Simulation summary

crystal, system, theory, remark, Voronoi atomic spin population ρ [electrons]
zinc-blende Si₀.₅Ge₀.₅, "Ag incorporated on the Si sublattice, an ordered alloy, charge -1, spin 1, about C3v symmetry, nucleus: Ge with 4 Si at 2.40 to 2.41 Å, 6.05 Å from the atom with the most spin, mean of 6 alike", DD-PBE0 on HSE06 geometries, the ground state is unsure, 0.032